crystal; symmetry; theory; average distance from the Ti site to its 16 nearest neighbors [angstrom]
NiCoCr6Nb2Ti2; P2/m; DFT (r2SCAN); 2.848